DFT results

SrNi₂Ge (space group P6₃/mmc)
functional: PBEsol + Boltzmann transport
remark: the same calculation in r2SCAN missed its lab check
phonon-limited electrical resistivity along a at 295 K: 7.58 μΩ cm
ρ_ph along the c axis at 295 K: 100 μΩ cm
phonon-limited electrical resistivity at 295 K, averaged over directions: 11.0 μΩ cm

O_i at the CoSi₂(111)/Ru(0001) CSL interface (Si-terminated CoSi₂), 0.86 nm² of interface per solute atom, supercell with 7:13 surface cells, rotation angle 5.2°, in-plane strains in Ru of 2% and 2%
functional: r²SCAN
remark: this method missed its lab check; an idealized interface, with no sites tried inside the Ru; the conductor would break within itself first
free-surface minus interface segregation energy per solute atom (Rice-Wang, negative = embrittling), with the solute on the CoSi₂ fracture surface: -0.85 eV
ΔW_sep (solute on the CoSi₂ fracture surface): -0.16 J m⁻²

the gas-phase reaction AlI3 → AlI2 + I
functional: CCSD(T)//PBE0-D3(BJ)
remark: not checked against measurements
molar reaction enthalpy at 298 K: 323.6 kJ/mol

HfSiO₄ (space group I4₁/amd), oxygen vacancy (V_O), overall spin moment 1 μB when the defect charge is +1, 0 μB when it is 0
functional: r²SCAN
remark: one charge is never the lowest (negative U)
mass-weighted atomic displacement between the relaxed +1 and 0 charge states: 3.19 amu^½ Å
maximum displacement of any atom between the q = +1 and q = 0 geometries: 0.25 Å

parallel PtSe₂-on-HfS₂ bilayer undergoing a sliding-induced stacking transition from AbC AbC to AbC BcA, anion positions in capital letters, lowest plane first, strained to remove the lattice mismatch
functional: r2SCAN+rVV10
remark: not checked against measurements
sliding barrier (out of AbC AbC stacking): 20.84 meV per unit cell
sliding barrier per area (out of AbC AbC stacking): 1.799 meV/Å²
sliding barrier (out of AbC BcA stacking): 10.01 meV per unit cell
peak interlayer shear stress (out of AbC AbC stacking): 406 MPa

gas-phase dissociation Rh(C5Me5)(CO)2⁻ → Rh(C5Me5)(CO)⁻ + CO
functional: ωB97M-V//ωB97X-D3(BJ)
remark: not checked against measurements
E_diss at 0 K: 1.20 eV

amorphous Al2O3 with 7.2 OH per nm², reaction [C8H17S]* + Mo(CO)6 → [C8H17S]Mo(CO)5* + CO at a full inhibitor layer of 1-octanethiol (bound by OctSH + OH* → C8H17S* + H2O; 4.5 per nm²), 1.11 nm² cell
functional: ωB97M-V//r2SCAN+rVV10
remark: not checked against measurements; one patch of a glass that a learned potential made; the separated products may be too high; the slab has a lower form
overall reaction energy, separated reactants to separated products: 1.51 eV

a free-standing (110) film of 8 cation layers cut from polar orthorhombic (Pca21) ZrO2, polar axis c, with 1 × (O added as a peroxide) on each face per 37 Å² cell
functional: one-shot HSE06 on r2SCAN+rVV10 orbitals and geometries
remark: not checked against measurements; the k-mesh can miss a band edge
ionisation potential averaged over the two faces: 7.00 eV
electron affinity χ (two-surface average): 2.01 eV
calculated E_gap (counting any surface states): 5.0 eV

electron-impact dissociative attachment of SiHFClI gas forming SiHFCl and I⁻
functional: ωB97M-V//ωB97X-D3(BJ)
remark: not checked against measurements
thermochemical reaction threshold ΔE(0 K): 0.31 eV

rutile TiO2 with 1 Mg for Ti and 1 O vacancy in 12 formula units, lowest arrangement found, stress-free, space group Pm, the ideal rutile cell's axes a ≤ b
functional: PBEsol
remark: the same calculation in PBEsol on the r2SCAN+rVV10 structure missed its lab check
aa component of the electronic dielectric tensor: 6.40
electronic dielectric constant ε_∞ along b: 6.40
high-frequency relative permittivity parallel to the c axis: 7.46

Se vacancy near the interface of amorphous HfO2 on monolayer WSe2, defect depth 1.6 Å from interface 1, host monolayer WSe₂
functional: r2SCAN+rVV10
remark: one site in one model; shallow levels aren't counted
stable defect charge at E_F = E_V of 1L-WSe₂: 0.00 e
energetically favored charge state for a Fermi energy at the bottom of the conduction band of single-layer WSe₂: -1 e

low-density a-InGaZnO₄ (ρ = 5.53 g/cm³), O atom (bonded to 3 In; to 2 In and 1 Ga without the defect; 2.72 Å from the defect) at interstitial H (charge -1; as a hydroxyl; nearest metals Ga at 2.3 Å, Ga at 2.4 Å, Ga at 3.0 Å, Ga at 3.0 Å and Ga at 3.1 Å)
functional: r²SCAN
remark: such values missed their lab check; a learned potential made the glass; metals trap two of the electrons, and in HSE06 such forms are almost never as stable as charge +1; includes a lasting rearrangement of the glass
electric quadrupole coupling constant C_Q of the O-17 nucleus: -5.40 MHz
EFG tensor asymmetry: 0.67